Simulation summary

At the r²SCAN level, SrYO2 (space group P21/m, no. 11) shows an energy of formation of -3.03 eV per atom.
At the r²SCAN+rVV10 level, Mn2Zn3Sb4 (space group R3m, no. 160) shows an energy of formation of 0.04 eV per atom.
According to r²SCAN, TiFeIr2 (space group Fm-3m, no. 225) has an energy of formation of -0.55 eV per atom.
According to r²SCAN+rVV10, IrAsS3 (space group Pnma, no. 62) has an energy of formation of -0.36 eV per atom.
According to r²SCAN, Ruddlesden-Popper Sr2HfO4 (space group I4/mmm) has an energy of formation of -3.43 eV per atom.
At the r²SCAN level, LaMn2Au4 (space group I4/mmm, no. 139) shows an energy of formation of -0.61 eV per atom.
According to r²SCAN, Na3Mn2P3 (space group P21, no. 4) has an energy of formation of -0.63 eV per atom.
According to r²SCAN, Na2Mn2GaTe5 (space group C2) has an energy of formation of -0.64 eV per atom.
At the r²SCAN level, Er4Mn3Rh13B4 (space group Amm2) shows an energy of formation of -0.63 eV per atom.
At the r²SCAN level, Sc4Ni2In3Si (space group P2/m) shows an energy of formation of -0.63 eV per atom.
According to r²SCAN, TiNb2O4 (space group P-1, no. 2) has an energy of formation of -2.69 eV per atom.
Measurements on Li2HfO3 (C2/c) find a formation enthalpy of -1774 kJ/mol, or -3.0644 eV/atom (monoclinic, 298 K). According to r²SCAN, Li2HfO3 (space group C2/c, no. 15) has an energy of formation of -3.01 eV per atom.